According to SCAN0, tetragonal FrMnAs (#129) has a computed Eg of 0.98 eV.

According to r2SCAN meta-GGA, PbTi2SnO6 (Amm2) (-1.5% uniaxial strain along [100]) has an average volume per atom of 13.4 Å3/atom.